First-principles data

Within r²SCAN+rVV10, KNbTe2 [P-6m2] is found to have a ΔHf of -0.78 eV per atom.

Ba2Sr [Cmmm] was studied in r2SCAN meta-GGA, where its density equals 3.25 g/cc and its atomization energy per atom equals 1.95 eV per atom.

Within an optimally tuned hybrid (PBE-based), beta-PbO is found to have a tuned short-range Fock exchange fraction α of 16.3 % and a second central moment of the Wannier function used in the tuning procedure of 1.67 Å².

Within HSE06 hybrid DFT, Ba5O4(O2) [Cm] is found to have a calculated smallest direct band-gap energy Eg,dir of 3.63 eV.